Q: What does r2SCAN+rVV10 give for the reaction Hf* + F* + CH3OH(g) → Hf(OCH3)* + HF(g) at a top Hf atom (originally bonded to 5 F and 1 O) on amorphous HfO2 film surface carrying 6.7 fluorine atoms per nm² (in-plane supercell area: 1.19 nm2) (remark: not checked against measurements; one patch of a glass that a learned potential made; the surface is metastable, as it has a lower form)?
A: The ΔE_rxn for the ligand-uptake step is 0.04 eV.

Task: estimate the HSE06-D3(BJ)//r2SCAN+rVV10 result for the reaction Al* + F* + SiCl4(g) → AlCl* + SiFCl3(g) at the added Al atom (originally bonded to 5 F) on α-AlF3(01-12) with one added AlF3 unit (1.92 nm² cell) (remark: not checked against measurements).
Answer: ΔE_rxn for the ligand-uptake step -0.21 eV

Q: What does RPBE//r2SCAN+rVV10 give for the reaction Zn* + F* + HCl(g) → ZnCl* + HF(g) at a top Zn atom (originally bonded to 4 F and 1 O) on fluorinated ZnO(10-10) in the wurtzite structure, 11.9×10¹⁴ F/cm² (in-plane supercell area: 1.34 nm2) (remark: not checked against measurements; the surface is metastable, as it has a lower form)?
A: The ΔE_rxn for the ligand-uptake step is -0.37 eV.

Task: estimate the rev-vdW-DF2//r2SCAN+rVV10 result for the reaction Hf(NMe2)2* + F* + HNMe2(g) → Hf(NMe2)3* + HF(g) at a top Hf atom (originally bonded to 6 F) on HfF4 (100) (in-plane supercell area: 1.52 nm2) (remark: not checked against measurements; a state may be metastable).
Answer: ΔE_rxn for the ligand-uptake step 2.05 eV

Q: What does r2SCAN+rVV10 give for the reaction Ga(acac)2* + F* + Hacac(g) → Ga(acac)3* + HF(g) at the added Ga atom (originally bonded to 6 F) on GaF3(01-12) plus one GaF3 unit (in-plane supercell area: 2.01 nm2) (remark: not checked against measurements; a state may be metastable; crowded by its periodic images)?
A: The ΔE_rxn for the ligand-uptake step is 0.42 eV.

Q: What does ωB97M-V//r2SCAN+rVV10 give for the reaction Hf(tfac)* + Htfac(g) → Hf(tfac)2* + H* (on O) (tfac = trifluoroacetylacetonate) at a top Hf atom (originally bonded to 6 O) on unmodified (-111) face of monoclinic-phase HfO2 (in-plane supercell area: 1.31 nm2) (remark: not checked against measurements; a state may be metastable)?
A: The ΔE_rxn for the ligand-uptake step is -2.46 eV.

Task: estimate the r2SCAN+rVV10 result for the reaction Co* + en(g) → Co(en)* (en = ethylenediamine) at a top Co atom (originally bonded to 5 Cl) on CoCl2 (10-14) (in-plane supercell area: 1.49 nm2) (remark: not checked against measurements).
Answer: ΔE_rxn for the ligand-uptake step -1.95 eV

Task: estimate the r2SCAN+rVV10 result for the reaction Al* + F* + C2H6(g) → Al(C2H5)* + HF(g) at a top Al atom (originally bonded to 3 O and 3 F) on fluorine-passivated α-Al2O3(0001) with 15.3 fluorine atoms per nm² (in-plane supercell area: 1.37 nm2) (remark: not checked against measurements).
Answer: ΔE_rxn for the ligand-uptake step 3.27 eV

Q: What does rev-vdW-DF2//r2SCAN+rVV10 give for the reaction Y* + F* + Hacac(g) → Y(acac)* + HF(g) at a top Y atom (originally bonded to 8 F) on YF3(010) (1.66 nm² cell) (remark: not checked against measurements)?
A: The ΔE_rxn for the ligand-uptake step is 0.02 eV.

Q: What does ωB97M-V//r2SCAN+rVV10 give for the reaction Si* + F* + C2H6(g) → Si(C2H5)* + HF(g) at a top Si atom (originally bonded to 3 O and 1 F) on amorphous SiO2 film surface carrying 4.1 fluorine atoms per nm² (in-plane supercell area: 1.45 nm2) (remark: not checked against measurements; one patch of a glass that a learned potential made)?
A: The ΔE_rxn for the ligand-uptake step is 1.38 eV.

Task: estimate the HSE06-D3(BJ)//r2SCAN+rVV10 result for the reaction La(CH3)2* + F* + CH4(g) → La(CH3)3* + HF(g) at a top La atom (originally bonded to 9 F) on LaF3 (0001) (in-plane supercell area: 1.33 nm2) (remark: not checked against measurements).
Answer: ΔE_rxn for the ligand-uptake step 3.32 eV

Task: estimate the rev-vdW-DF2//r2SCAN+rVV10 result for the reaction Ga* + F* + SiBr4(g) → GaBr* + SiFBr3(g) at a top Ga atom (originally bonded to 3 F and 2 O) on fluorinated beta-Ga2O3(010), 11.6 F/nm² (in-plane supercell area: 1.37 nm2) (remark: not checked against measurements; the surface is metastable, as it has a lower form).
Answer: ΔE_rxn for the ligand-uptake step -1.07 eV